Simulation summary

We ran mBEEF on a neutral Hf vacancy (next to 4 Cu and 9 Hf) in Hf4RhCu (P4/mmm) (24-atom cell) and found that its DOS near EF (about ±0.4 eV) is 0.838 states/eV per atom.

We ran r2SCAN+SOC on CaLaAg4Si4 (P4/mmm) and found that its DOS near EF (about ±0.4 eV) is 0.265 states/eV per atom.